{"compound": "hexagonal Mn-Bi compound MnBi(10-10)", "space_group": "P6_3/mmc", "system": "14.9 Å film", "method": "PBEsol", "net magnetization [μB/atom]": 1.78}
{"compound": "tetragonal Co-Rh-Al compound CoRhAl2", "space_group": "P4/mmm", "method": "optB88-vdW", "net magnetization [μB/atom]": 0.04}
{"compound": "Fe-Pt compound Fe3Pt", "system": "film, in (111) orientation,, about 11 Å thick, with Mn for the outermost Fe", "method": "PBEsol", "net magnetization [μB/atom]": 2.33}
{"compound": "Nb2VSnO8", "space_group": "Imm2", "method": "PBEsol", "net magnetization [μB/atom]": 0.20}
{"compound": "monoclinic Fe-Co compound FeCo3(001)", "space_group": "C2/c", "system": "6.1 Å film", "method": "AM05", "net magnetization [μB/atom]": 1.87}
{"compound": "CoGe", "space_group": "Pm-3m", "system": "(110) surface, 12.2 Å film", "method": "AM05", "net magnetization [μB/atom]": 0.24}
{"compound": "pyrochroite H2MnO2", "system": "2D sheet, 3 layers", "method": "LDA", "remark": "not the ground state", "net magnetization [μB/atom]": 1.00}
{"compound": "L10 NiFe", "space_group": "P4/mmm", "system": "(110) surface, 5.3 Å film", "method": "PBEsol", "net magnetization [μB/atom]": 1.73}
{"compound": "hexagonal Co-Zn compound CoZn(11-20)", "space_group": "P-6m2", "system": "6.4 Å film", "method": "PBEsol", "net magnetization [μB/atom]": 0.67}
{"compound": "Mn2SiGe", "space_group": "P21", "system": "(100) surface, 4.6 Å film", "method": "PBE", "net magnetization [μB/atom]": 1.14}
{"compound": "monoclinic CrPS4", "space_group": "C2/m", "method": "r²SCAN+rVV10", "net magnetization [μB/atom]": 0.50}
{"compound": "fcc Co", "method": "r2SCAN", "net magnetization [μB/atom]": 1.81, "expt.": "saturation moment per atom = 1.7 μB (fcc, bulk phase value)"}